At the r2SCAN meta-GGA level, TiCoPtCu (space group Pmmm) (at 6 GPa) shows a lattice constant a of 3.488 Å, a lattice constant b of 3.707 Å, a lattice constant c of 3.885 Å, a density of 12.08 g/cm³, a mean distance to the nearest neighbour of 2.545 Å and a mean distance from the Co site to its 12 nearest neighbours of 2.613 Å.

According to DFT (PBEsol), HP2-silicon(IV) sulfide (space group P21/c) has a mean electron mass of 0.85 m_e.

At the r²SCAN+rVV10 level, NbS3SeSn (space group Pm) shows a mean distance from the Nb site to its 6 nearest neighbours of 2.531 Å.

According to r2SCAN meta-GGA, ClIP2Zn4 (space group R-3m) has an energy of formation of -0.33 eV/atom.

At the DFT (PBEsol) level, Mo2Cr3C2 (space group C2/m) (+1.2% uniaxial strain along [100]) (remark: doubtful: the average over energy may be far from the value at the Fermi level itself, and can even change the other way) shows a density of states within about 0.2 eV of the Fermi level of 0.662 states/eV per atom.

At the r²SCAN+rVV10 level, Fe2SbZr (space group P63/mmc) (remark: not the ground state) shows an energy of formation of -0.16 eV/atom.

According to r2SCAN meta-GGA, IrSiTi (space group Pnma) (uniaxial strain ∥ [001]: -0.5%) has a density of states within about 0.4 eV of the Fermi level of 0.606 states/eV per atom, an energy relative to the unstrained cell of 0.362 meV/atom and a uniaxial stress, positive in tension of -1.548 GPa.

According to HSE06 hybrid DFT, Mg2SSe3Zn2 (space group P3m1) has a volume of 23.8 Å³/atom.

According to DFT (PBEsol), Co2Sn5Y4 (space group C2/m) has a density of states within about 0.4 eV of the Fermi level of 0.662 states/eV per atom, a shear modulus (Hill average) of 42.80 GPa, a Young's modulus (Hill average) of 109.9 GPa, a Poisson's ratio (Hill average) of 0.284, a longitudinal speed of sound in a polycrystal of 4.451 km/s and a transverse speed of sound in a polycrystal of 2.444 km/s.

At the revPBE0 level, Cs2PbS4Zn2 (space group C2/m) (-0.8% isotropic strain within the (001) plane) shows an onset of strong absorption (10 per μm) of 4.489 eV, a reflectance at 589 nm of 15.43 %, a refractive index at 589 nm of 2.294, an extinction coefficient at 589 nm of 0.000, a refractive index at 193 nm of 2.319 and an extinction coefficient at 193 nm of 1.522.

At the DFT (PBEsol) level, AgCu (space group P4/mmm) (uniaxial [100] strain of +2%, laterally clamped) shows a density of states within about 0.2 eV of the Fermi level of 0.289 states/eV per atom and an energy relative to the unstrained cell of 2.276 meV/atom.

According to r2SCAN meta-GGA, Ga2O2ScY5 (space group Amm2) has a density of states within about 0.2 eV of the Fermi level of 0.676 states/eV per atom.

According to DFT (PBEsol), Ba2Lu2S5 (space group Ima2) has a lattice constant a of 19.38 Å, a lattice constant b of 7.479 Å, a lattice constant c of 7.045 Å, a density of 5.106 g/cm³ and a mean distance to the nearest neighbour of 2.665 Å.

According to TPSS, CoNiAs (space group Pnma) (remark: doubtful: it includes the strain energy of another functional's geometry) has an energy relative to the P-62m structure of -45.67 meV/atom.

According to SCAN, Ba5Bi2OSe (space group P4/mmm) (on the lattice of Ba5Bi2OTe) has a mean electron mass of 0.24 m_e.

According to DFT (PBEsol), PtAuNiGa (space group P4/nmm) has a volume of 14.1 Å³/atom.

According to PET-OMAD-S (machine-learned potential), CuNi2Sn4 (space group R-3m) (+2% isotropic strain within the (0001) plane) has a volume of 18.8 Å³/atom.

According to GLLB-SC, Ba2O6SnTi (space group P4/mmm) ([001], [110] shear strain component = +5.4%) (remark: doubtful) has a hole mass (harmonic mean over directions) of 1.276 m_e.

At the DFT (PBEsol) level, La6MoO12 (space group R-3) shows a volume of 15.6 Å³/atom.

In the lab, Fe2C (ε) at ambient pressure shows a saturation moment per atom of 1.15 μB. At the PBEsol+SOC level, Fe2C (space group I4/mcm) (at 12 GPa) shows a net moment of 0.96 μB/atom.

At the DFT (PBEsol) level, Cu6Ti2W (space group P6/mmm) shows an energy of formation of -0.01 eV/atom.

According to PET-MAD-S 1.6 (machine-learned potential), ClFH4Na6 (space group C2/m) has an energy of formation of -0.99 eV/atom.

According to r2SCAN meta-GGA, Al2AsGaP2 (space group I4mm) (+1% isotropic strain within the (110) plane) has a strain normal to the (110) plane of -0.635 %.

At the DFT (PBEsol) level, Ba4Ge3O12Sn (space group P1) (-2% isotropic strain within the (001) plane) shows a mean electron mass of 0.53 m_e.

According to DFT (PBEsol), Mg2Sc3GaO8 (space group R-3m) has a mean electron mass of 0.39 m_e.

According to r²SCAN+D3(BJ), SSeZr (space group P-3m1) has a lattice constant a of 3.726 Å, a lattice constant c of 24.02 Å, a density of 4.651 g/cm³ and a mean distance to the nearest neighbour of 2.615 Å.

According to DFT (PBEsol), KMg4Bi3 (space group P4/mmm) has a bulk modulus of 23 GPa.

According to HISS+SOC, Hf2NbS8Sn (space group P2/m) (uniaxial strain ∥ [001]: +2%) has a calculated band gap of 0.00 eV.

At the r2SCAN meta-GGA level, W (space group Pm-3n) (-2% uniaxial strain along [111]) (remark: doubtful: the average over energy may be far from the value at the Fermi level itself, and can even change the other way) shows a density of states within about 0.2 eV of the Fermi level of 0.325 states/eV per atom.

At the HSE06+D3 level, C5H9NO6S (space group P-1) (uniaxial [001] strain of +3%, laterally clamped) shows a calculated smallest direct gap of 4.760 eV, an energy relative to the unstrained cell of 0.506 meV/atom and a uniaxial stress, positive in tension of 1.176 GPa.

According to r2SCAN meta-GGA, CdMnTe2 (space group Cm) (-2% isotropic strain within the (001) plane) has a volume of 32.7 Å³/atom.

According to optB86b-vdW, plutonium disilicide (space group Cmmm) (remark: doubtful: it includes the strain energy of another functional's geometry) has an energy of formation of -0.60 eV/atom.